Computed values

1. ordered Ga<sub>0.5</sub>Al<sub>0.5</sub>Sb [R3m, rhombohedral], neutral missing antimony atom (VSb) (next to 1 Al and 3 Ga), 28-atom host supercell: DFT-PBE mean outward relaxation of the nearest neighbours around the defect -0.133 Å, maximum atomic displacement in the host lattice 0.653 Å
2. Ga2AlBAs4 [Pm]: PBEsol+D3(BJ) conduction-band effective mass 0.22 m_e
3. half-Heusler TiCoSb [F-43m], neutral H interstitial, 24-atom cell: DFT-r2SCAN (remark: doubtful: the moment doesn't fit the electron count, so bands are partly filled on this k-mesh) total spin moment per cell 0.774 μB, maximum spin magnetic moment on a single atom 0.135 μB
4. BiSbS3 [R3m], sheet, 1 layer: DFT (LDA) electron affinity (EA) 5.56 eV
5. AgCuS(0 1 0) surface [Cmcm, orthorhombic], slab thickness = 6.8 Å: LAK (remark: doubtful: it includes the strain energy of another functional's geometry) surface energy 0.35 J m-2
6. MoTe<sub>2</sub>, selenium replacing tellurium (SeTe) in a sheet, 1 out of 24: DFT-PBE electron affinity (EA) 3.66 eV
7. SnGeSiN4 [P21/m], (010) surface, 7.8 Å film: DFT-PBEsol nearest-neighbor distance averaged over all atoms 1.778 Å, z<sub>max</sub> − z<sub>min</sub> of the slab's atomic positions 6.809 Å, shortest nearest-neighbor distance 1.628 Å
8. Si3C2Ge [I-4m2], As substituting for Ge, 1 in 5: DFT (LDA) N(E) within ~0.4 eV of E<sub>F</sub> 0.156 states/eV per atom
9. ordered Mg<sub>0.25</sub>Zn<sub>0.75</sub>O [P3m1, trigonal], nitrogen replacing oxygen (NO) (site 4 of 4), 1 out of 16: DFT-PBEsol (remark: doubtful: the moment doesn't fit the electron count, so bands are partly filled on this k-mesh) total spin moment per cell 0.750 μB, maximum spin magnetic moment on a single atom 0.271 μB
10. Ga<sub>2</sub>CO [P3m1, trigonal]: MACE-MPA-0 (machine-learned potential) (remark: without LO-TO splitting) highest-frequency Γ mode without LO–TO splitting 572 1/cm
11. HfSn3O8 [C2]: DFT-HSE06 calculated E<sub>gap</sub> 4.19 eV
12. ordered Sc<sub>0.75</sub>Al<sub>0.25</sub>N(11-20) surface [R-3m, rhombohedral], slab thickness = 7.8 Å: DFT-PBEsol VBM depth below vacuum 3.38 eV
13. LiFe6Ge4 [R-3m], (0001) surface, 6.4 Å film: DFT-PBEsol (remark: doubtful) net spin moment 1.04 μ_B/atom
14. Ge<sub>7</sub>C [P-43m, cubic]: GFN1-xTB (tight binding) K<sub>0</sub> 84 GPa
15. RhCo, thin (001)-oriented layer, t<sub>film</sub> ≈ 8 Å, surface ∥ parent {10-11}_hex, Ru replacing the outermost Co: DFT-r2SCAN N(E) within ~0.2 eV of E<sub>F</sub> 1.324 states/eV per atom, electron spin polarization in an energy window around E<sub>F</sub> -3.06 %, maximum spin magnetic moment on a single atom 2.108 μB
16. SnSi<sub>11</sub> [R3, rhombohedral], neutral missing silicon atom (VSi) (site 2 of 7), supercell of 24 atoms, under silicon-rich conditions: SevenNet-l3i5 (machine-learned potential) formation energy E<sub>f</sub> 2.25 eV